{"formula": "Au4In2Sb", "sg": "R-3m", "case": "(10-11) surface, 12.5 Å film", "xc": "r2SCAN meta-GGA", "surface energy [J/m²]": 0.5}
{"formula": "Sc3Au2CuZn3", "sg": "P-62m, no. 189", "case": "(10-10) facet, 18.2 Å film", "xc": "SCAN+rVV10", "remark": "doubtful: it includes the strain energy of another functional's geometry", "surface energy [J/m²]": 1.9}
{"formula": "MgZrRh", "sg": "P4/nmm, no. 129", "case": "(100) facet, 9.7 Å film", "xc": "DFT-LDA", "remark": "doubtful: it includes the strain energy of another functional's geometry", "surface energy [J/m²]": 2.2}
{"formula": "Pt2PdSi4", "sg": "R-3m, no. 166", "case": "(11-20) facet, 9.6 Å film", "xc": "MACE-MPA-0 (machine-learned potential)", "surface energy [J/m²]": 1.2}
{"formula": "In4AsSb3", "sg": "C2/m, no. 12", "case": "(010) facet, 4.2 Å film", "xc": "HSE06 hybrid DFT", "remark": "doubtful: it includes the strain energy of another functional's geometry", "surface energy [J/m²]": 0.3}
{"formula": "Z-phase TaCrN", "sg": "P4/nmm, no. 129", "case": "(110) facet, 8.5 Å film", "xc": "MACE-MPA-0 (machine-learned potential)", "surface energy [J/m²]": 1.9}
{"formula": "Ti5In4Al", "sg": "P4/mmm, no. 123", "case": "(101) facet, 11.6 Å film", "xc": "r2SCAN meta-GGA", "surface energy [J/m²]": 1.7}
{"formula": "CaLaZn", "sg": "I4mm", "case": "(110) surface, 12.7 Å film", "xc": "HSE06 hybrid DFT", "remark": "doubtful: it includes the strain energy of another functional's geometry", "surface energy [J/m²]": 0.7}
{"formula": "TiIn2", "sg": "Cmmm, no. 65", "case": "(100) facet, 4.2 Å film", "xc": "r²SCAN+SOC", "remark": "doubtful: it includes the strain energy of another functional's geometry", "surface energy [J/m²]": 1.1}
{"formula": "V3Ru5", "sg": "Pbam, no. 55", "case": "(100) facet, 10.4 Å film", "xc": "r2SCAN meta-GGA", "surface energy [J/m²]": 3.2}
{"formula": "MnFe4PtNi4", "sg": "P4mm, no. 99", "case": "(110) facet, 3.6 Å film", "xc": "r2SCAN meta-GGA", "surface energy [J/m²]": 2.2}
{"formula": "PdAu2Sn4", "sg": "C2/m, no. 12", "case": "(010) facet, 4.2 Å film", "xc": "r2SCAN meta-GGA", "surface energy [J/m²]": 0.7}
{"formula": "SrCa3Zn2", "sg": "P4mm, no. 99", "case": "(110) facet, 10.5 Å film", "xc": "r2SCAN meta-GGA", "surface energy [J/m²]": 0.6}
{"formula": "BaSnF6", "sg": "Fm-3m, no. 225", "case": "(001) facet, 13.6 Å film", "xc": "HSE06 hybrid DFT", "surface energy [J/m²]": 0.2}
{"formula": "RhPt", "sg": "R-3m", "case": "(10-11) surface, 7.0 Å film", "xc": "r²SCAN+SOC", "remark": "doubtful: it includes the strain energy of another functional's geometry", "surface energy [J/m²]": 2.2}
{"formula": "scheelite-type ZrGeO4", "case": "(101) facet, 8.8 Å film", "xc": "HSE06 hybrid DFT", "surface energy [J/m²]": 1.6}